formula & space group & system & method & remark & result \\
\hline
gas-phase dissociative electron attachment e⁻ + SiH3(NHMe) → SiH3 + NHMe⁻ & - & - & PBE0-D3(BJ)//ωB97X-D3(BJ) & not checked against measurements & thermochemical threshold at 0 K 3.60 eV \\
the reaction IrI* → Ir* + I* on Ir(111) & - & - & harmonic transition-state theory on r2SCAN+rVV10//rev-vdW-DF2 & the same calculation in rev-vdW-DF2 missed its lab check on barriers & log10(k$_{1}$/s⁻¹), forward step, T = 200 °C 8.2; log10(k$_{1}$/s⁻¹), forward step, T = 300 °C 8.9; log10(k$_{1}$/s⁻¹), forward step, T = 400 °C 9.4; log10 of the backward rate constant in site⁻¹ s⁻¹ at 300 °C and unit coverages 10.0 \\
a-Si$_{3}$N$_{4}$ with 4.3 NH$_{2}$/nm² and 4.3 NH/nm² & - & surface Si atom (bonded to 4 N, and to F of the adsorbate; 1.7 Å below the adsorbate-free surface's top heavy atom) beside intact adsorbed WF6, coverage 0.86 per nm² & HSE06 ΔSCF on r2SCAN+rVV10 geometries & its lab check passed, but had no case like this; one small patch, and a learned potential made the glass; the surface is metastable, as it has a lower form; partly dissociated, with a bond stretched by over 18% & Si 2p3/2 XPS binding energy referred to the vacuum level of the surface before adsorption and calibrated to a single measured peak 105.87 eV; Si 2p3/2 binding energy shift relative to the substrate peak 0.60 eV \\
Sc at the Σ5 (310)[001] symmetric tilt grain boundary in fcc Cu & - & substituting for Cu, 1.24 solute atoms per nm² & PBEsol + Landauer transport & the same calculation in r2SCAN missed its lab check on pure metals' clean boundaries; may not be converged & impurity-induced excess boundary resistance (resistance × area) 0.073 fΩ m²; RA product 0.224 fΩ m²; R̄ 20.5 %; Landauer conductance per unit area 0.9130 ×10¹⁵ S/m² \\
alpha-quartz SiO$_{2}$ & P3$_{2}$21 & N$_\text{O}$-As$_\text{Si}$, charge -1, spin 1/2, about C1 symmetry, nucleus: O with 2 Si at 1.60 to 1.61 Å, 4.4 Å from the atom with the most spin & HSE06 & this charge is never the stable one & p contribution to the site's PAW-sphere spin magnetisation 0.004 electrons \\
freestanding (111)-oriented film of cubic HfO$_{2}$ (P$\bar{4}$3m, 5 cation layers thick) & - & with 2 × (O replaced by 2 F) on each face per 44 Å² cell & LDA on r2SCAN+rVV10 geometries & not checked against measurements; the film left that phase as it relaxed, and what it became depends on the search & surface excess energy per unit area, averaged over the top and bottom surfaces and referenced to the crystal and free HF and H$_{2}$O at 0 K -0.204 J m-2; formation energy relative to bulk monoclinic P21/c and gas-phase HF and H$_{2}$O at 0 K 71.1 meV per cation; absolute vacuum-level difference between the two surfaces 0.00 eV \\
aniline adsorbed on Si(100)-(2×1), with one NH2 and one H on each dimer, and every NH2 on the same side of the row & - & coverage 0.85 per nm², intact & HSE06-D3//r2SCAN+rVV10 & not checked against measurements & E$_{ads}$ (negative for stable adsorption) -0.73 eV \\
rhombohedral ZnInGaO$_{4}$ (zinc indium gallium oxide) & R3m & Au$_\text{In}$, ordered model, charge +2, no free-carrier scattering, 1e20 defects/cm³, averaged over directions & HSE06 (partly with r2SCAN force constants) + T-matrix and Boltzmann transport & the same calculation in r2SCAN missed its lab check on dopants that give free carriers; the defect's scattering is probably a little low; the change in the bonds probably reaches beyond the atoms calculated; the real, disordered material conducts heat much less well & κ$_{ph}$ at 300 K for a 20 nm phonon-boundary scattering length 5.12 W/m-K; κ$_{ph}$ at 300 K for a 100 nm phonon-boundary scattering length 8.74 W/m-K; κ$_{ph}$ at 300 K for a 1000 nm phonon-boundary scattering length 14.7 W/m-K \\
clean NiAl(110) & - & Si atom (bonded to H and Cl, and to 2 Ni of the surface) of intact adsorbed SiH3Cl, coverage 1.08 per nm² & r2SCAN ΔSCF on r2SCAN+rVV10 geometries & not checked against measurements; partly dissociated, with a bond stretched by over 18%; at best metastable, as a reacted form is lower & ΔBE(Si 2p3/2) vs. Si bonded to 3 H and Cl in SiH$_{3}$Cl(g) (adsorbate-free surface work function added) -2.45 eV; initial-state part of the Si 2p3/2 shift (relative to Si bonded to 3 H and Cl in gaseous SiH3Cl, after adding the adsorbate-free surface's work function) 0.94 eV; final-state (screening) part of the Si 2p3/2 shift (relative to Si bonded to 3 H and Cl in gaseous SiH3Cl, after adding the adsorbate-free surface's work function) -3.39 eV \\
O-vacancy defect near the interface of an amorphous Al$_{2}$O$_{3}$ film on amorphous SiO$_{2}$ & - & 2.1 Å into the amorphous Al2O3 from interface 2, at a site bonded to 3 Al & HSE06 & one site in one model; this method missed its lab check & U_eff (q = -1) -0.02 eV \\
gas-phase reaction MoO$_{2}$Br$_{2}$ + H$_{2}$O$_{2}$ → MoO$_{2}$(OOH)Br + HBr & - & - & transition-state theory with Eckart tunneling on PW6B95-D3(BJ)//ωB97X-D3(BJ) & the same calculation in ωB97M-V missed its lab check on rates & log10(k$_{∞}$/cm³ molecule⁻¹ s⁻¹) at 100 °C -21.5; log10(k$_{∞}$/cm³ molecule⁻¹ s⁻¹) at 200 °C -20.1; log10(k$_{∞}$/cm³ molecule⁻¹ s⁻¹) at 300 °C -19.2; log10(k$_{∞}$/cm³ molecule⁻¹ s⁻¹) at 400 °C -18.5 \\
aqueous [Mn(C2O4)(H2O)4] & - & octahedral, sextet, ligand bound by 2 carboxyl O; ligand, in any protonation state: oxalate & B3LYP-D4/C-PCM with no outer waters & - & highest harmonic frequency 3834 cm-1 \\
fluorinated ($\bar{1}$11)-oriented slab of monoclinic ZrO$_{2}$ with 18.0 × 10¹⁴ fluorine atoms per cm² & - & reaction Zr(OCH3)3* + F* + CH3OH(g) → Zr(OCH3)4* + HF(g) at a top Zr atom (originally bonded to already come out onto the surface, 6.4 Å from its site, and has 6 F), in a rebuilt form of the surface, 1.33 nm² cell & r2SCAN+rVV10 & not checked against measurements; includes a rearrangement of the surface; the surface has many rebuilt forms, and lower ones may exist; the surface is metastable, as it has a lower form & ligand-uptake reaction energy 0.35 eV \\
polar orthorhombic (Pca21) ZrO2 with Gd on 6.25% of the cation sites and compensating vacancies on 1.56% of the O sites & - & (111) film at +2% biaxial strain, one quasi-random Zr30Gd2O63 cell, uniform polarization reversal with oxygen crossing the cation planes, through Pbcm & r2SCAN+rVV10 & this method missed its lab check; real films switch at far lower fields & homogeneous-switching coercive field from the path's steepest slope, forward 15.4 MV/cm; intrinsic switching field from the maximum slope of the energy path, backward 15.2 MV/cm \\
BHN(CH$_{3}$)$_{2}$ adsorbed on the Mo(111) surface & - & - & rev-vdW-DF2 & - & minimum bond length from adsorbed-species boron to surface molybdenum 2.33 Å; minimum bond length from adsorbed-species hydrogen to surface molybdenum 1.86 Å; minimum bond length from adsorbed-species nitrogen to surface molybdenum 2.25 Å; d(B–H) in the adsorbate 1.33 Å; d(B–N) in the adsorbate 1.54 Å; length of the longest N-C bond within the adsorbed species 1.48 Å \\
vitreous GeO$_{2}$ & - & reaction Ge-O + H2 → Ge-H + H-O of one molecule with one Ge-O bond, at one 1.77 Å bond picked for a low transition state and for a low product, with the attacked Ge bonded to 4 O, and the leaving O to 2 Ge at an angle of 114° to the bond & r2SCAN+rVV10 & a learned potential made the glass & zero-point contribution to the precursor-state energy (referenced to the gas-phase molecule and pristine glass) 0.13 eV \\
wurtzite InN & P63mc & Al on In's site, with chemical potentials relative to the elements of -3.06 eV for Al and 0 eV for In & r2SCAN with HSE06 band edges & an unsure finite-size correction; not checked against measurements & formation energy (charge 0, Fermi level at VBM) 0.45 eV; formation energy with the Fermi level at midgap 0.45 eV \\
rhombohedral Ca$_{2}$Pd$_{3}$Ge (calcium palladium germanide) & R$\bar{3}$m & - & r2SCAN + spin-orbit coupling + Boltzmann transport & the same calculation in r2SCAN missed its lab check & ρ$_{ph}$ along the a axis at 295 K 18.0 micro-ohm cm; phonon-limited electrical resistivity along c at 295 K 8.94 micro-ohm cm; ρ$_{ph}$,avg at 295 K (average over directions) 13.5 micro-ohm cm \\
H atom transfer from adsorbed HCN to the Si-terminated (112) surface of tetragonal MoSi$_{2}$, leaving CN* & - & - & rev-vdW-DF2 & - & C-H bond length in the transition state (breaking bond) 1.69 Å; magnitude of the imaginary vibrational wavenumber at the saddle point, slab kept rigid 784 cm-1; net charge on the adsorbate at the saddle point (Bader partitioning) -2.03 e; zero-point vibrational energy correction to the forward reaction barrier -0.17 eV \\
Be-substituted m-phase Hf$_{0.5}$Zr$_{0.5}$O$_{2}$ (P21/c) with a Be cation fraction of 3.12% and a compensating O-vacancy fraction of 1.56% & - & stress-free, one quasi-random Zr16Hf15BeO63 cell & r2SCAN+rVV10 & - & one third of the trace of the static dielectric tensor at fixed strain 18.1; smallest principal component of the clamped static dielectric tensor 15.0; intermediate principal value of the clamped static dielectric tensor 19.2; maximum principal static dielectric constant, strain-clamped 20.2 \\
a free-standing (110) film of 16 cation layers cut from polar orthorhombic (Pca21) ZrO2 & - & polar axis c, bare & r2SCAN on r2SCAN+rVV10 geometries & not checked against measurements & surface energy per unit area (mean of both faces) 1.66 J m-2; ΔE vs. bulk monoclinic (P21/c) 290.0 meV per cation; ΔE$_{bulk}$ of the parent phase relative to the m-phase (P21/c) 50.0 meV per cation; absolute vacuum-level difference between the two surfaces 0.01 eV \\
wurtzite AlN doped with 8.33% B on the cation sites, with the dopants aligned in continuous columns along the c axis & - & stress-free, Al44B4N48 cell & r2SCAN+rVV10 & this method missed its lab check & kt² 6.3 % \\
the reaction Ru(cyclo[C(CHCH3)CHCHCHCHCH])(CH2CHCHCH2)* → Ru(CH2CHCHCH2)* + cyclo[C(CHCH3)CHCHCHCHCH]* on Ru(10-11) & - & - & r2SCAN+rVV10//rev-vdW-DF2 & the same calculation in rev-vdW-DF2 missed its lab check; a bond is so stretched that an adsorbate may be little more than its pieces; no saddle, and the path may rise further & barrier along the proposed path, relative to the adsorbed reactant 0.11 eV \\
first intermediate in the aqueous cleavage of the Sn-O bond of Sn(OH)3-OIn(OH)2(H2O) (a cluster model of an oxide of In, Ga, Zn or Sn, such as IGZO or ITO) by HF2⁻ & - & 3 further explicit waters, etchant at 1 mol/L, a path on which the metal first binds the new group; at this point: with the bond whole and a new group other than water on the metal & B3LYP-D4/C-PCM & - & d(Sn–O) for the bond to the leaving group 2.151 Å; Sn–F bond distance (new bond) 2.047 Å; entering group–reaction centre–leaving group bond angle 173 deg \\
surface reaction MoCl$_{4}$* + SiH$_{3}$* ⟶ MoCl$_{3}$* + SiH$_{3}$Cl* on the Si-terminated Mo$_{3}$Si(110) slab & - & - & RPBE//rev-vdW-DF2 & - & barrier height from the separately adsorbed reactants 0.62 eV \\
reaction Co(iPr-amd)* → Co(CH3CH(CH2)NC(CH3)NCH(CH3)CH3)* + H* on Co/Si-terminated CoSi(100) & - & iPr-amd: N,N'-diisopropylacetamidinate & RPBE//rev-vdW-DF2 & this method puts whole depositions too far uphill & reaction energy with each species adsorbed separately 0.12 eV \\
amorphous Al$_{2}$O$_{3}$ surface with an OH density of 7.2 nm⁻² & - & reaction [C4H10O3Si]H* + MoCl5 → [C4H10O3Si]MoCl4* + HCl at a full inhibitor layer of butyltrihydroxysilane (bound by Si(nBu)(OH)3 + OH* → SiC4H11O3* + H2O; 3.6 per nm²), less one molecule per cell,, 1.11 nm² cell & rev-vdW-DF2//r2SCAN+rVV10 & not checked against measurements; one patch of a glass that a learned potential made; the reference layer relaxed to a lower form; the slab has a lower form & transition-state energy relative to the separated reactants -0.19 eV; energy barrier with respect to the adsorbed state 0.86 eV; E(separated products) − E(separated reactants) -0.60 eV \\
tetragonal Ru-Al compound Ru$_{2}$Al$_{3}$ & I4/mmm & Ni$_\text{Al}$, the 2a Al site & PBEsol + defect scattering theory & not checked against measurements & Δρ$_{0}$,avg/c in the dilute limit 49.6 μΩ cm per at.% \\
gaseous HfCp2(NH2)2⁻ & - & doublet, anion of: diamidobis(cyclopentadienyl)hafnium & ωB97X-D3(BJ) & more diffuse functions might bind the anion more; the ion is at best metastable & shortest central atom–ligand distance d(Hf–C) 2.488 Å; longest Hf–C distance from the central atom to a ligand 2.589 Å; distance between the central Hf atom and a coordinating N atom 2.165 Å; ∠Cp–Hf–Cp 130 deg; smallest Cp(centroid)–Hf–N angle 108 deg; θ$_{max}$(Cp–Hf–N) 109 deg \\
gas-phase dissociative electron attachment e⁻ + RuCpEt(CO)2 → RuCpEt(CO)⁻ (rearranged) + CO & - & - & r2SCAN-D4//ωB97X-D3(BJ) & not checked against measurements & thermochemical threshold at 0 K 1.00 eV \\
gaseous ZnCl2(NHMe2)⁻ & - & doublet, anion of: dichloro(dimethylamine)zinc & ωB97X-D3(BJ) & - & zero-point vibrational energy 2.637 eV \\
4H-SiC & P6$_{3}$mc & Mg$_\text{Si}$, 4H polytype, charge 0, spin 1, on the quasi-cubic site of Si, about Cs symmetry, nucleus: Si with 4 C at 1.85 to 1.89 Å, 1.85 Å from the atom with the most spin, mean of 2 alike & r2SCAN on HSE06 geometries & - & N↑ − N↓ in the atom's Voronoi cell 0.001 electrons \\